Simulation summary

Task: estimate the r2SCAN on r2SCAN+rVV10 geometries result for a Zn atom (in HOZn; bonded to O, and to 2 O of the surface) of the adsorbed product of the step O-ZnEt* + H2O → O-Zn(OH)* + C2H6 (earlier: ZnEt2 binds at O-H and loses Et as C2H6) on hydroxylated w-ZnO(0001) with a bridging OH coverage of 5.6 nm⁻² (coverage 0.92 per nm²) (remark: the slab has an unscreened polarization field; the product may have lower forms).
Answer: ground-state partial charge on Zn from Bader analysis 1.20 e, Zn Bader charge (core-hole state, incl. hole charge) 1.77 e and gain in QTAIM electron population of the adsorbate due to the core hole (exaggerates the charge transfer) 0.39

Q: What does r2SCAN give for interstitial O in InGaZnO4 [P2/m] (Ga and Zn ordered in rows, charge -2)?
A: The q_Bader(Zn) for one atom 2.5 Å from the defect center is 1.35 e, the mean QTAIM charge q(O) of 2 atoms 2.5 Å from the centre of the defect is -1.31 e, the mean QTAIM charge q(O) of 2 atoms 2.6 Å from the centre of the defect is -1.31 e, the q_Bader(Ga) for one atom 2.6 Å from the defect center is 1.94 e, the q_Bader(O) for one atom 3.3 Å from the defect center is -1.31 e and the mean QTAIM charge q(O) of 2 atoms 3.5 Å from the centre of the defect is -1.31 e.